First-principles data

Task: estimate the r²SCAN+rVV10 result for the band of the antisymmetric N-H stretch of weakly hydrogen-bonded NH2 bonded to N (one mode per cell) at the reacting site after the step O-MoCl4* + N2H4 → O-MoCl3(NHNH2)* + HCl (earlier: MoCl5 binds at O-H and loses Cl as HCl) on α-cristobalite SiO2(101) with 4.9 single silanols per nm² (1.6 nm² cell) (remark: the product may have lower forms).
Answer: average bond length for the stretching mode 1.012 Å, Cartesian IFC between the bonded atoms in the bond direction 41.9 eV/Å² and length of the H···O hydrogen bond 2.39 Å